Calculated properties

Task: estimate the r2SCAN meta-GGA result for CaYSc2S4 (P2/m, monoclinic).
Answer: unscreened intraband plasma energy 4.78 eV, smallest principal Drude plasma energy ħω_p 4.59 eV, lowest plasmon energy 2.54 eV, width of the transparency window above the plasmon 0.00 eV, negative of the ratio of the real to the imaginary part of the permittivity at 633 nm 1.8 and solar-weighted absorptance of an optically thick sample 36 %

Q: What does r2SCAN meta-GGA give for YMg8Ni4 (I4/mmm, tetragonal)?
A: The unscreened intraband plasma energy is 3.83 eV, the smallest principal Drude plasma energy ħω_p is 3.31 eV, the lowest plasmon energy is 12.21 eV, the negative of the ratio of the real to the imaginary part of the permittivity at 633 nm is 0.23, the solar-weighted absorptance of an optically thick sample is 33 % and the luminous transmittance T_lum for a 10 nm thin film is 24 %.

Q: What does r2SCAN meta-GGA give for Mg3ZnSn3 (Cmmm, orthorhombic)?
A: The unscreened intraband plasma energy is 6.85 eV, the smallest principal Drude plasma energy ħω_p is 6.63 eV, the lowest plasmon energy is 12.80 eV, the negative of the ratio of the real to the imaginary part of the permittivity at 633 nm is 1.6, the solar-weighted absorptance of an optically thick sample is 20 % and the luminous transmittance T_lum for a 10 nm thin film is 25 %.

Q: What does r2SCAN meta-GGA give for Ti5Ru4Au (P4/mmm, tetragonal)?
A: The unscreened intraband plasma energy is 3.74 eV, the smallest principal Drude plasma energy ħω_p is 2.68 eV, the lowest plasmon energy is 11.35 eV, the solar-weighted absorptance of an optically thick sample is 43 %, the luminous transmittance T_lum for a 10 nm thin film is 14 % and the width of the hyperbolic region is 0.00 eV.